compound	case	theory	remark	result
polar orthorhombic (Pca21) HfO2 with Lu on 6.25% of the cation sites and Ta on 6.25% of the cation sites	stress-free, single Hf28Lu2Ta2O64 special quasirandom structure, collective polarization reversal through the Pbcm intermediate with oxygen crossing the cation planes	DFT-LDA	not checked against measurements	activation barrier for ferroelectric switching 162.1 meV per formula unit; end-point energy difference of the switching path (final minus initial) at fixed dopant arrangement 0.1 meV per formula unit; ½ΔP on switching, c-axis component 67.3 μC/cm²
the gas-phase dissociative electron attachment e⁻ + Rh(hfac) → Rh⁻ + hfac	hfac: hexafluoroacetylacetonato	PBE0-D3(BJ)//ωB97X-D3(BJ)	not checked against measurements; a ground state's spin is unsure; an atom's spin-orbit lowering may be too small	minimum energy thermochemically required for the reaction at 0 K 2.74 eV
the gas-phase reaction CH2CHCHCCH2 → CH2CHCCCH2 + H	-	CCSD(T)//PBE0-D3(BJ)	not checked against measurements	enthalpy change for the reaction at 298 K 362.8 kJ/mol
interstitial O in amorphous In-Zn-O with an In/Zn atomic ratio of 1/1	at a site where it rests at charge 0 as a peroxide ion, with O bonded to Zn at 2.16 Å, In at 2.18 Å, In at 2.30 Å, and O bonded to Zn at 2.16 Å, In at 2.16 Å, In at 2.39 Å	HSE06 hybrid DFT	a learned potential made the glass; not checked against measurements, and a related check on crystals missed; the RPA puts such levels lower in energy; one site in one model	trap depth Ec − Et (0/-2) 0.69 eV
bare W(110)	(cyclopentadienyl)tris(dimethylamido)hafnium adsorbed on a full inhibitor layer of HCOOH (bound by HCOOH → CHO2* + ½ H2; 7.4 per nm²), less one molecule per cell,, 1.48 nm² cell	transition-state theory on optB88-vdW//r²SCAN+rVV10	not checked against measurements; with estimated vibrations	molecular desorption activation energy from the local Arrhenius slope at 250 °C 1.06 eV; log10[k_des,mol (s⁻¹)] at 150 °C 6.4; log10[k_des,mol (s⁻¹)] at 250 °C 8.9; log10[k_des,mol (s⁻¹)] at 350 °C 10.5
AlBr* + H* → Al* + HBr* on the Al-terminated Al3Ta(110) surface	-	harmonic transition-state theory on optB88-vdW//rev-vdW-DF2	the same calculation in rev-vdW-DF2 missed its lab check on barriers; the surface itself rearranges; only an estimate, as no saddle converged	log10 of the forward rate constant in s⁻¹ at 200 °C, per site at unit coverages 1.7; log10 of the forward rate constant in s⁻¹ at 300 °C, per site at unit coverages 4.0; log10 of the forward rate constant in s⁻¹ at 400 °C, per site at unit coverages 5.6
outward diffusion of N at the Si-terminated MnP-type RhSi(011) surface	axes b < a < c, 1.3 N atoms/nm², from its most stable site 2.15 to 4.3 Å deep to that up to 2.15 Å deep	RPBE on rescaled rev-vdW-DF2 geometries	not checked against measurements; a whole plane shifted sideways, so it may depend on the slab's size	overall activation barrier Ea (not ZPE-corrected) 1.06 eV
pristine α-Al2O3(0001)	surface Al atom (bonded to 3 O, and to C of the adsorbate; 0.3 Å above the adsorbate-free surface's top heavy atom) beside intact adsorbed thiophene, at a coverage of 0.73/nm²	r²SCAN ΔSCF on r²SCAN+rVV10 geometries	its lab check passed, but had no case like this; its calibration, in a metal, may not carry over	binding energy Eb of the aluminum 2p3/2 level with respect to the vacuum level of the surface without adsorbates (calibrated to one measured line) 78.51 eV
a Ga dangling bond (backed by three N) near the interface of Si3N4 on the polar faces of Al0.25Ga0.75N	0.6 Å into the Al0.25Ga0.75N from interface 1, the metal face, (0001), of Al0.25Ga0.75N against Si3N4, total charge 0, reaction: Ga• + H2 → Ga-H + H	r2SCAN meta-GGA	one path at one site in one model; the released atom ends up bonded, not free; an end point may not be fully relaxed; not checked against measurements	EFS − E(DB⁰) − E(H2, gas) 0.96 eV; energy of the separated products relative to the separated reactants 1.13 eV
aqueous [TeCl6]²⁻	octahedral, singlet	B3LYP-D4/C-PCM with no outer waters	-	zero-point vibrational energy 13.0 kJ/mol; harmonic symmetric stretching wavenumber νs(Te–ligand) 261 cm^-1; coordination number of Te 6
gas-phase dissociative ionization e⁻ + SbMe3 → SbMe2⁺ + CH3 + 2 e⁻	-	PBE0-D3(BJ)//ωB97X-D3(BJ)	not checked against measurements	minimum energy thermochemically required for the reaction at 0 K 9.97 eV
1L-HfS2 on polar 1L-Ga2S3 (α-In2Se3 type)	1×1 HfS2 on the tetrahedral side of a 1×1 polar layer strained to match, P toward HfS2	rev-vdW-DF2	not checked against measurements	Ev vs. top-surface vacuum level -5.592 eV; E_CBM − E_vac (top side) -5.359 eV
amorphous ZrO2	reaction Zr-O + H2O → Zr-OH + H-O of one molecule with one Zr-O bond, at one 1.96 Å bond picked for a low product, with the attacked Zr bonded to 6 O, and the leaving O to 2 Zr at an angle of 146° to the bond, before the molecule comes	r²SCAN+rVV10	a learned potential made the glass	Bader atomic charge Q of the attacked zirconium centre 2.64 e; atoms-in-molecules (AIM) net charge of the leaving oxygen -1.28 e
aqueous half-reaction [Ru(C3H4N2)(H2O)5]³⁺ + e⁻ ⇌ [Ru(C3H4N2)(H2O)5]²⁺	ligand, in any protonation state: imidazole	r²SCAN-D4/SMD//B3LYP-D4 with 12 explicit outer waters	the method's mean absolute error on like measurements is 0.30 V	standard potential E° vs. SHE -0.04 V
bcc Mo(110) / Al-terminated θ-CuAl2(110) junction	bottom layer named first, 11:4 surface-cell coincidence, residual strain ≤ 2.6%, close-packed rows at 13° to those of the preceding crystal	PBEsol + Landauer transport	the same calculation in r2SCAN missed its lab check on sharp joins of pure metals; an idealized interface; may not be converged; a lower structure may exist	area-specific resistance 2.07 fΩ m²; average reflection probability R for electrons incident from the lower Mo side 72.2 %; ⟨R⟩ from the top CuAl2 side 63.3 %; Landauer G/A 0.3270 ×10¹⁵ S/m²
amorphous SiO2 with 4.1 OH per nm²	Al atom (bonded to 4 O of the surface) of the adsorbed product of the step O-H* + (O)2AlCl* → (O)3Al* + HCl (earlier: AlCl3 monomer binds at O-H and loses Cl as HCl, then the grafted group loses Cl as HCl to another O-H), coverage 0.69 per nm²	PBEsol ΔSCF on r²SCAN+rVV10 geometries	not checked against measurements; one small patch, and a learned potential made the glass; the surface is metastable, as it has a lower form; the product may have lower forms	Al 2p3/2 core-level shift with respect to Al bound to 3 Cl atoms in gaseous AlCl3 -1.46 eV
Ca-substituted rocksalt MgO (8 Ca_Mg per 16-f.u. cell)	single quasirandom supercell with P1 symmetry at zero stress	r²SCAN+rVV10	not checked against measurements	average length of the bonds to calcium 2.305 Å; shortest Ca bond length 2.226 Å; CN_eff(Ca) 5.9; maximum deviation of calcium from its ideal crystallographic position 0.07 Å; average length of the bonds to magnesium 2.196 Å; shortest Mg bond length 2.103 Å
aqueous cleavage of the Zn-O bond of Zn(OH)(H2O)2-OZn(OH)(H2O)2 (a cluster model of an oxide of In, Ga, Zn or Sn, such as IGZO or ITO) by HF with H3O⁺	3 extra explicit H2O, [preassociated etchant] = 1 M, via initial coordination of the entering group to the metal	PBE0-D3(BJ)/SMD//B3LYP-D4	this method missed its lab check; the change with temperature is unreliable; the metal has fewer neighbors than in many solids, so may react far more easily than its film; the metal may hold too few waters; ωB97M-V's barriers on metals are below measured ones; forms with a further bridge, which can be much lower, were left out	log10 of the Eyring rate constant per bond (s⁻¹) at 80 °C and 1 M preassociated etchant 8.3
gas-phase dissociative electron attachment e⁻ + TiCl4(NMe3) → TiCl3(NMe3) + Cl⁻	-	PBE0-D3(BJ)//ωB97X-D3(BJ)	not checked against measurements	minimum energy thermochemically required for the reaction at 0 K -0.55 eV
H_i in a-In-Ga-Zn-O (In:Ga:Zn = 4:2:3)	q = -1, hydroxyl with O–Ga = 1.87 Å and O–Zn = 1.96 Å, next O at 1.67 Å from H	r2SCAN meta-GGA	a learned potential made the glass; this method's wavenumbers just missed their lab check	calculated harmonic O-H stretch frequency 3032 cm^-1; length of the O–H bond 0.999 Å; Bader charge of the hydrogen atom 0.63 e
amorphous In-Zn oxide (In:Zn = 1:2)	Zn atom (bonded to 3 O at 1.90 to 1.92 Å), defect-free, quenched sample 2	HSE06 on r²SCAN geometries	such values missed their lab check; a learned potential made the glass	nuclear quadrupole coupling constant C_Q of ⁶⁷Zn 53.6 MHz
amorphous phase of In-Ga-Zn-O with 5:1:3 cation stoichiometry	O atom (neighbours Zn at 1.95 Å (which has 4 O), Zn at 2.08 Å (5 O), In at 2.20 Å (5 O), In at 2.22 Å (6 O); 2.41 Å from the defect) at interstitial H (charge 0; as H on metal; nearest metals Zn at 1.8 Å, In at 2.0 Å, In at 2.7 Å, Zn at 2.9 Å and Zn at 3.6 Å)	r2SCAN meta-GGA	a learned potential made the glass; the structure isn't a minimum in HSE06; this form is never the stable one in HSE06	s-like net spin within the atom's PAW radius 0.005 electrons; p spin population ρp inside the atom's PAW sphere 0.146 electrons
wurtzite GaN	Ni interstitial, charge +1, spin 1/2, about Cs symmetry, nucleus: Ga with 4 N at 1.93 to 1.95 Å, 3.84 Å from the atom with the most spin	r²SCAN on HSE06 geometries	-	⁶⁹Ga nuclear quadrupole coupling eQV_zz/h 8.03 MHz; local spin population from Voronoi analysis 0.000 electrons
the reaction Ir(CH2CHCH2)2* + H* → Ir(CH2CHCH2)* + CH3CHCH2* on Al/Ir-terminated IrAl(110)	-	RPBE//rev-vdW-DF2	a bond is so stretched that an adsorbate may be little more than its pieces; the path may not begin at the reactant's pose	activation energy Ea (reference: reactants adsorbed separately) 0.78 eV